{"formula": "SrCa₂In₄O₉", "sg": "R32", "xc": "N12", "remark": "doubtful", "hole mass (harmonic mean over directions) [m_e]": 2.065}
{"formula": "LaSeS", "sg": "Cm", "xc": "N12", "remark": "doubtful", "hole mass (harmonic mean over directions) [m_e]": 0.650}
{"formula": "InGaS₃", "sg": "Cmc2₁", "xc": "HLE17", "hole mass (harmonic mean over directions) [m_e]": 1.026}
{"formula": "Sb₄AsPTeS₃", "sg": "Cm", "xc": "MS-B86bl", "remark": "doubtful: the gap is so narrow that the bands may be inverted", "hole mass (harmonic mean over directions) [m_e]": 0.167}
{"formula": "Ir₄Sb₄TeS₃", "sg": "R3", "xc": "DFT-r2SCAN", "hole mass (harmonic mean over directions) [m_e]": 0.453, "energy of mixing from IrSbTe and IrSbS in the P213 structure [meV/atom]": 53.09}
{"formula": "Ba₂Ag₂Cu₂SeS₃", "sg": "Cm", "xc": "DFT-PBEsol", "hole mass (harmonic mean over directions) [m_e]": 0.560, "shear modulus (Hill average) [GPa]": 21.87, "Young's modulus (Hill average) [GPa]": 58.32, "highest zone-centre vibration of the computed cell [cm⁻¹]": 381.0, "Poisson's ratio (Hill average)": 0.333, "longitudinal speed of sound in a polycrystal [km/s]": 3.783}
{"formula": "CsKZn2As2", "sg": "P-3m1", "xc": "DFT-PBEsol", "hole mass (harmonic mean over directions) [m_e]": 0.081, "shear modulus (Hill average) [GPa]": 23.62, "Young's modulus (Hill average) [GPa]": 57.62, "elastic constant C11 [GPa]": 96.61, "elastic constant C12 [GPa]": 28.64}
{"formula": "Zn3Se2Te", "sg": "I-4m2", "xc": "DFT-PBEsol", "hole mass (harmonic mean over directions) [m_e]": 0.199, "shear modulus (Hill average) [GPa]": 26.83, "Young's modulus (Hill average) [GPa]": 69.96, "elastic constant C11 [GPa]": 102.7, "elastic constant C12 [GPa]": 28.41}
{"formula": "Ba₂CaAg₂S₄", "sg": "C2/m", "xc": "DFT-PBEsol", "hole mass (harmonic mean over directions) [m_e]": 0.550, "shear modulus (Hill average) [GPa]": 28.06, "Young's modulus (Hill average) [GPa]": 72.21, "Poisson's ratio (Hill average)": 0.286, "longitudinal speed of sound in a polycrystal [km/s]": 4.261}
{"formula": "Rb₇KH₂Cl₂Br₄", "sg": "Cm", "xc": "DFT-r2SCAN", "remark": "doubtful", "hole mass (harmonic mean over directions) [m_e]": 5.024}
{"formula": "Ba₂Ta₂O₇", "sg": "C2/m", "xc": "DFT-r2SCAN", "remark": "doubtful", "hole mass (harmonic mean over directions) [m_e]": 2.576}
{"formula": "Fr₃OI", "sg": "P6₃/mmc", "xc": "TM", "remark": "doubtful", "hole mass (harmonic mean over directions) [m_e]": 1.965}
{"formula": "Ir₄As₄Te₃Se", "sg": "R3", "xc": "DFT-r2SCAN", "hole mass (harmonic mean over directions) [m_e]": 0.354, "median energy of the optical transitions [eV]": 3.759, "energy of mixing from IrAsTe and IrAsSe in the P213 structure [meV/atom]": 19.37}
{"formula": "CaMgP₂TeSe₅", "sg": "P1", "xc": "rev-vdW-DF2", "remark": "doubtful", "hole mass (harmonic mean over directions) [m_e]": 0.622}
{"formula": "Mg₂SeI₂", "sg": "R3̄m", "case": "nanosheet, 1 layer", "xc": "rev-vdW-DF2", "hole mass (harmonic mean over directions) [m_e]": 0.458}
{"formula": "Na2ZrCl6", "sg": "R-3", "xc": "DFT (LDA)", "hole mass (harmonic mean over directions) [m_e]": 1.186}
{"formula": "Ga₂Al₂NP₃", "sg": "R3m", "xc": "r²SCAN+D3(BJ)", "hole mass (harmonic mean over directions) [m_e]": 0.289}
{"formula": "Mg2CdHg2Te5", "sg": "C222", "xc": "mTASK", "hole mass (harmonic mean over directions) [m_e]": 0.307}
{"formula": "ordered Ge₀.₅Sn₀.₅O₂", "sg": "P2₁/c", "xc": "DFT-PBEsol", "hole mass (harmonic mean over directions) [m_e]": 1.438}
{"formula": "InGaAl₄Sb₂As₄", "sg": "Cm", "xc": "DFT-PBEsol", "hole mass (harmonic mean over directions) [m_e]": 0.113, "energy of mixing from InGaAl4Sb6 and InGaAl4As6 in the Cm structure [meV/atom]": 24.17}
{"formula": "Hf₂ZrN₄", "sg": "Cmcm", "xc": "mTASK", "hole mass (harmonic mean over directions) [m_e]": 0.715}
{"formula": "Fr2NiCl6", "sg": "Fm-3m", "xc": "EV93", "remark": "doubtful", "hole mass (harmonic mean over directions) [m_e]": 3.932}
{"formula": "GeBi₂Se₄", "sg": "R3m", "xc": "TASK", "hole mass (harmonic mean over directions) [m_e]": 0.904}
{"formula": "YSiTe3", "sg": "P-31m", "case": "sheet, 2 layers", "xc": "optB88-vdW", "hole mass (harmonic mean over directions) [m_e]": 0.255}